Simulation summary

Crystal, System, Functional, Remark, Bond length Pt-H [Å], Shortest bond length Pt-Pt [Å], Longest bond length Pt-Pt [Å]
uncovered (111) face of platinum, "surface Pt atom (bonded to H and 9 Pt; level with the adsorbate-free surface's top heavy atom; one of 4 alike) beside reacted SiH2Cl2 (split into Cl2Si (on Pt) and 2 × H (on Pt)), coverage = 0.94/nm2", r2SCAN+rVV10, other products may be lower, 1.86, 2.73, 2.86